Computed values

With optB88-vdW//rev-vdW-DF2, we obtain for Mo(NH2)(HF)F2 adsorbed on Mo/N-terminated β-Mo2N(001) (remark: the same calculation in rev-vdW-DF2 missed its lab check; some starts fell apart, so it may be short-lived) a formation energy w.r.t. Mo(s) + HF(g) + NH₃(g) + H₂(g) of -3.84 eV.
Calculations on wurtzite AlN co-doped with Zn (16.7% of cation sites) and Ti (16.7% of cation sites) ((0001) layer biaxially strained by +3%, one Al₃₂Zn₈Ti₈N₄₈ quasirandom cell, no configurational averaging) with r2SCAN meta-GGA (remark: not checked against measurements) yield a c-axis longitudinal speed of sound under open-circuit conditions of 8.37 km s⁻¹.
Calculations on the reaction [C5H4N]* + Mo(CO)6 → [C5H4N]Mo(CO)5* + CO at a full inhibitor layer of pyridine (bound by pyridine → C5H4N* + ½ H2; 4.6 per nm²) on bare molybdenum(110) (in-plane cell area 1.54 nm², pressure of the gas 10 Pa) with transition-state theory on rev-vdW-DF2//r2SCAN+rVV10 (remark: not checked against measurements; a higher saddle may lie on the way; from a constrained structure, not a true saddle; with estimated vibrations) yield a common logarithm of the net per-site reaction rate in s⁻¹ at 150 °C, competition from other reactions ignored of -39.3, a common logarithm of the net per-site reaction rate in s⁻¹ at 250 °C, competition from other reactions ignored of -32.5 and a common logarithm of the net per-site reaction rate in s⁻¹ at 350 °C, competition from other reactions ignored of -27.8.
Calculations on one He atom in non-crystalline AlN with r2SCAN+rVV10 (remark: not checked against measurements; a learned potential made the glass) yield an energy of solution at the energetically preferred site (w.r.t. the free gas, negative means bound, median of 5 model cells) of 0.55 eV and a zero-point-corrected solution energy at the lowest-energy site (gas-phase reference, negative when bound, median over 5 cells) of 0.62 eV.
With transition-state theory on PBE0-D3(BJ), we obtain for the gas-phase reaction Te(tBu)2 + HF → Te(tBu)F + isobutane (remark: not checked against measurements; the barrier from the reactants' complex may be much higher) a log10 k_eff (s⁻¹) per molecule at 100 Pa co-reactant pressure and 200 °C of -17.8, a log10 k_eff (s⁻¹) per molecule at 100 Pa co-reactant pressure and 300 °C of -14.1 and a log10 k_eff (s⁻¹) per molecule at 100 Pa co-reactant pressure and 400 °C of -11.6.
Calculations on the removal of one surface atom as ZnF2(g) on hydroxylated wurtzite ZnO(0001), with 5.6 bridging OH per nm², after replacing 5.5 OH per nm² by F (1.08 nm² cell) with HSE06//r2SCAN+rVV10 (remark: not checked against measurements; an upper bound; the polar slab has an unscreened field) yield a removal energy at the easiest site found, with any ligands taken from the surface of 3.39 eV.
Calculations on nitrogen substituting for oxygen in amorphous indium gallium oxide with In:Ga = 1:1 (O site, originally CN = 3 with r(O–Ga) = 1.88, 1.93 Å and r(O–In) = 2.17 Å) with HSE06 hybrid DFT (remark: a learned potential made the glass; not checked against measurements, and a related check on crystals missed; the RPA puts such levels lower in energy; one site in one model) yield a trap depth Ec − Et (+1/−1) of 0.61 eV.
Calculations on SiF4 adsorbed on Co/Si-terminated CoSi2(110) with rev-vdW-DF2 (remark: this method missed its lab check) yield a chemisorption or physisorption energy (negative if bound) of -0.22 eV and a formation energy taking HF(g), SiH₄(g) and H₂(g) as reference states of -5.37 eV.
Calculations on Fe on Si's site in beta-Si3N4 in P63/m (net spin 4 μB at charge 0 and 5 μB at charge -1) with r2SCAN meta-GGA (remark: the spin is unsure; may be a broken-symmetry spin state) yield a mass-weighted displacement ΔQ between charge states 0 and -1 of 0.79 amu^½ Å and a largest single-atom relaxation between charge states 0 and -1 of 0.07 Å.
Calculations on a substitutional Se impurity at the O site (Se_{O}) in α-quartz SiO₂ in No. 154 (charge -1, spin 1/2, about C1 symmetry, nucleus: O with 2 Si at 1.60 to 1.62 Å, 4.09 Å from the atom with the most spin) with r2SCAN on HSE06 geometries (remark: this charge is never the stable one) yield a nuclear quadrupole coupling constant of ¹⁷O of -4.78 MHz and a spin-up minus spin-down electron count in the atom's Voronoi cell of 0.005 electrons.
Calculations on the Cl-vacancy pair (Cl_{O}–V_{Al}) in sapphire (Al₂O₃) (charge -1, spin 1/2, about C1 symmetry, nucleus: Al with 6 O at 1.82 to 1.99 Å, 1.93 Å from the atom with the most spin) with HSE06 hybrid DFT (remark: the isotropic part lacks core polarization) yield a smallest-magnitude principal value of the ²⁷Al hyperfine tensor of -20.1 MHz, a principal ²⁷Al hyperfine coupling of second-largest magnitude of -23.2 MHz and an aluminum-27 A-tensor principal value with the largest magnitude of -23.4 MHz.
Calculations on the reaction Be (adatom) + Al (top layer) → Be (top layer) + Al (adatom) (an adatom's exchange into the top layer) on unpassivated clean AlN(101̄0) surface (1.23 nm² supercell) with r2SCAN+rVV10 yield a zero-point energy difference between transition state and initial state of -0.03 eV and a zero-point vibrational energy (ZPVE) correction to the reaction energy of 0.00 eV.
Calculations on Ni(PF₃)₄ on the mixed nickel/silicon-terminated NiSi (111) surface with detailed balance with unit sticking on rev-vdW-DF2 (remark: this method missed its lab check on binding energies) yield a log10 k_des (s⁻¹) at 200 °C of 12.6, a log10 k_des (s⁻¹) at 300 °C of 13.4 and a log10 k_des (s⁻¹) at 400 °C of 13.9.
Calculations on a parallel-aligned BN homobilayer undergoing in-plane interlayer translation from Ab Bc to Ab Ca registry (at 1 GPa vertical pressure, sites listed from the bottom up, capitals for anions) with r2SCAN+rVV10 (remark: this method missed its lab check) yield a width of a shear domain wall in the Frenkel–Kontorova model of 6.03 nm.
With r2SCAN-D4//ωB97X-D3(BJ), we obtain for electron-impact cracking of AlH(CF₃) gas to Al(CF₃)⁺ + H + 2e⁻ (remark: not checked against measurements) a reaction threshold energy from thermochemistry at 0 K of 10.53 eV.
Calculations on gaseous Mo(NMe2)2⁻ (quartet, anion of: bis(dimethylamido)molybdenum) with ωB97X-D3(BJ) yield a Mo–N interatomic distance (central atom to ligand) of 2.015 Å and a ∠N–Mo–N of 159 °.
With DD-r2SCAN, we obtain for Ge on Si's site in Si2N2O in Cmc21 (in its lowest form at each charge) (remark: not checked against measurements) a relaxation volume of the defect with charge 0 of 4.2 Å³, a slope of the defect formation energy versus biaxial strain in the (001) plane (tensile positive) for charge state 0 of -66 meV/% and a slope of defect formation energy vs. axial tensile strain, uniaxial stress in the [100] direction, q = 0 of -29 meV/%.
Calculations on a substitutional Ru impurity at the Ga site (Ru_{Ga}) in wurtzite GaN in No. 186 (q = +1, w/o free-carrier scattering, directional avg.) with HSE06 (partly with r2SCAN force constants) + T-matrix and Boltzmann transport (remark: the same calculation in r2SCAN missed its lab check on dopants that give free carriers; the defect's scattering is probably a little low; from a small supercell, whose images affect the defect strongly) yield a 300 K lattice thermal conductivity at a defect density of 1E17 cm-3 of 238 W/m-K, a phonon heat conductivity for 1 × 10¹⁸ defects per cubic centimetre at 300 K of 236 W/m-K, a phononic thermal conductivity at 300 K with 1 × 10¹⁹ defects per cubic centimetre of 219 W/m-K, a lattice contribution to the thermal conductivity at 300 K with 1 × 10²⁰ defects per cm³ of 149 W/m-K and a κph (T = 300 K, n_def = 1 × 10²¹ cm⁻³) of 68.5 W/m-K.
Calculations on Ta2N in P-3m1 with RPBE + Boltzmann transport (remark: the same calculation in r2SCAN missed its lab check) yield a ρph along the a axis at 373 K of 27.6 μΩ·cm, a ρph along the c axis at 373 K of 16.5 μΩ·cm and an orientationally averaged phonon-limited resistivity at 373 K of 22.6 μΩ·cm.
With LAK ΔSCF on r2SCAN geometries, we obtain for an In atom (with a share of the trapped electrons; neighbours O at 2.12, 2.12, 2.17 and 2.21 Å; nearest metal Ga at 2.83 Å; 1.94 Å from the defect) at an O vacancy (charge 0; the missing O was bonded to 1 In, 2 Ga and 1 Zn; nearest metals Ga at 1.5 Å, In at 1.9 Å, Zn at 2.0 Å, Ga at 2.4 Å and In at 3.2 Å) in amorphous In-Ga-Zn oxide (In:Ga:Zn = 2:1:3) (remark: not checked against measurements; a learned potential made the glass) an In 3d core-level binding energy shift relative to the In average in the defect-free film of -0.39 eV.
Calculations on the (101̄2) coherent twin boundary in Re in No. 194 with r2SCAN meta-GGA (remark: not checked against measurements) yield a fault energy per unit area of 677 mJ/m².
With CCSD(T)//ωB97X-D3(BJ), we obtain for the SnCl₂(OH) + Cl⁺ + 2e⁻ channel in the electron ionization of gas-phase SnCl₃(OH) (remark: not checked against measurements) a reaction threshold energy from thermochemistry at 0 K of 16.55 eV.
With ωB97M-V without VV10//ωB97X-D3(BJ), we obtain for gaseous SiCl2(OMe) (name: dichloro(methoxo)silicon) (remark: not checked against measurements) a static isotropic electronic polarizability α_iso of 10.8 Å³.
With CCSD(T)//ωB97X-D3(BJ), we obtain for gaseous GaF2I (name: difluoroiodogallium) (remark: not checked against measurements; probably a little low, as the bonds to iodine come out too short) a vertical EA of 0.62 eV and a vertical detachment energy of the anion of 3.05 eV.